Calculated properties

Crystal; Space group; Case; Theory; Remark; Highest-frequency Γ mode without LO–TO splitting [cm^-1]
ordered Cd0.5Hg0.5Se; P3m1; -2.4% uniaxial strain along [1-100]; DFT (PBE); without LO-TO splitting; 170